Computed values

ordered CaTe0.25Se0.75 (R-3m) was studied in HSE06, where its computed band gap equals 2.3 eV.
Within r²SCAN, anti-K2NiF4-type As2Ca4O is found to have a computed band gap of 1.6 eV.
Within r²SCAN, Ni5Si11 (Im-3m) (spin-paired calculation) is found to have a computed band gap of 0.0 eV.
MoTcO5 (C2) was studied in r²SCAN+U, where its computed band gap equals 0.1 eV.
ScInSe3 (P3m1) was studied in r²SCAN+rVV10, where its computed band gap equals 1.3 eV.
S24Sb4Sc4Sn7 (C2/m) was studied in HSE06+D3, where its computed band gap equals 0.9 eV.
Within PBEsol, NiPd8Sr3 (P-6m2) is found to have a computed band gap of 0.0 eV.
Ag3F8Sn (C222) was studied in r²SCAN, where its computed band gap equals 0.0 eV.